Simulation summary

hafnium titanate (HfTiO₄) (space group P4̄2₁m) by AM05 (remark: doubtful) → me* 3.49 m0
InGaSb₂N₄ (space group Pm) by MACE-MPA-0 (machine-learned potential) → lowest zone-centre optic mode frequency (negative when imaginary) 41.08 1/cm
VSbCl (space group P3m1) by PBE+D3(BJ) (remark: not the ground state; doubtful) → mean density of states in a window of roughly ±0.2 eV centred on EF 0.438 states/eV per atom, spin polarisation of the electronic states near the Fermi level -14.68 %
cubic spinel cadmium indate, biaxial ε∥ = +2.25%, (110) plane by PET-OMat-S (machine-learned potential) → strain energy per atom 9.088 meV/atom, average in-plane stress (σxx + σyy)/2 (tensile > 0) 4.441 GPa
Cu2ZnSnSe4 (space group I-42m), +0.5% biaxial strain in the (100) plane by DFT (PBEsol) → strain energy per atom 0.207 meV/atom, average in-plane stress (σxx + σyy)/2 (tensile > 0) 0.332 GPa
wurtzite nickel oxide, lattice parameters set to ZnO values by DFT (PBEsol) → nearest-neighbor distance averaged over all atoms 1.973 Å, mean distance d_avg of the 4 nearest atoms from the Ni site 1.975 Å
silver bifluoride (AgHF₂) (space group R3̄m) by DFT (r2SCAN) (remark: doubtful) → hole effective mass (harmonic mean over directions) 5.631 m0
Hf₂SSeTe₂ (space group Cm), biaxial ε∥ = -2%, (100) plane by PBE+D3(BJ) → a-axis lattice constant 26.50 Å, length of lattice vector b 3.687 Å, cell parameter along the c axis 6.394 Å, theoretical density 7.877 g/cc, nearest-neighbor distance averaged over all atoms 2.657 Å, shortest Hf–X distance (X in the first shell) 2.508 Å
PbGe (space group F4̄3m), biaxial ε∥ = +2.25%, (110) plane by PET-OMat-S (machine-learned potential) → average volume per atom 34.5 Å^3/atom
SrPbSn₂O₆ (space group P4/mmm) by DFT (PBEsol) → lowest zone-centre optic mode frequency (negative when imaginary) -90.24 1/cm
ThY (space group Pm3̄m) by LDA+SOC → mean density of states in a window of roughly ±0.2 eV centred on EF 1.643 states/eV per atom, Fermi velocity averaged over the Fermi surface 3.236 10⁵ m/s
Ru3Co5 (space group Pmm2), -1.5% biaxial strain in the (010) plane by DFT (LDA) → a-axis lattice constant 3.466 Å, length of lattice vector b 5.086 Å, cell parameter along the c axis 4.908 Å, theoretical density 11.48 g/cc, nearest-neighbor distance averaged over all atoms 2.382 Å, shortest Co–X distance (X in the first shell) 2.357 Å
Pb2Sn8Se5Te5 (space group Cm) by DFT (r2SCAN) → a-axis lattice constant 32.02 Å, length of lattice vector b 4.394 Å, cell parameter along the c axis 8.968 Å, theoretical density 6.415 g/cc, nearest-neighbor distance averaged over all atoms 2.932 Å, lattice parameter β (conventional cell) 100.4 deg
Mo₃W₅N₈ (space group C2/m), under uniaxial strain of +2.4% in the [001] direction by DFT (PBE) → mean density of states in a window of roughly ±0.4 eV centred on EF 0.465 states/eV per atom, strain energy per atom 12.24 meV/atom, uniaxial stress σ (positive in tension) 16.13 GPa
beta-indium(III) selenide by r2SCAN+D3(BJ) → E_f -0.66 eV/atom [lab value: In2Se3 (phase not stated): formation enthalpy = -0.713 eV/atom (298 K, combustion calorimetry)]
chromium tribromide (CrBr₃), 2D form, +0.5% in-plane biaxial strain by DFT (PBE) → largest local magnetic moment (spin contribution) 2.780 Bohr magnetons, strain energy per atom 0.122 meV/atom, average in-plane stress (tensile positive) 0.194 N/m